In2TeSe4 (I4/m) by DFT (r2SCAN) → band edge's slope at 300 K (valence edge at a fixed lattice) 0.55 meV/K, band edge's zero point shift (valence edge at a fixed lattice) 77 meV, band edge's shift at 300 K (valence edge at a fixed lattice) 205 meV
CuWO3F2 (P21/m), for T = 300 K by DFT (r2SCAN) → median speed (heat carriers along the best direction) 2.2 km/s, median lifetime (heat carriers along the best direction) 4.2 ps
Li5NbO5 (C2/m), electron carriers by HSE06+SOC → Seebeck coefficient at 600 K (doping 1e+18 per cm³) -722 μV/K, Seebeck coefficient at 600 K (doping 1e+19 per cm³) -524 μV/K, Seebeck coefficient at 600 K (doping 1e+20 per cm³) -329 μV/K, Seebeck coefficient at 600 K (doping 1e+21 per cm³) -152 μV/K
Zr2NiRuBi2 (I-42d) by DFT (r2SCAN) → elastic constant (C11) 222 GPa, elastic constant (C12) 79.9 GPa, elastic constant (C13) 80.0 GPa, elastic constant (C33) 221 GPa, elastic constant (C44) 54.9 GPa, elastic constant (C66) 54.4 GPa